isolated slab with 6 metal-atom layers built from bulk P21/c Hf0.5Zr0.5O2 in the (001) orientation, Hf and Zr on alternating planes, 2×1 lateral cell, bare faces, 1 Zn_Hf + 1 V_O in each 53 Å² cell, dopants in the outermost cation plane of the face that had the lower vacuum level prior to doping by one-shot HSE06 on r2SCAN+rVV10 orbitals and geometries (remark: the same calculation in r2SCAN+rVV10 missed its lab check) → ΔE_seg from the slab center, negative if favorable -1.840 eV per Zn